Calculated properties

Ga$_{3}$PtRu$_{2}$, (010) thin film, about 13 Å thick ({110} on the underlying cubic axes), with Ir for the outermost Ru; hybrid DFT (HSE06); calculated band gap 0.00 eV
AgCu3 (P4/nmm); EAM (force field); volume 13.2 Å³ per atom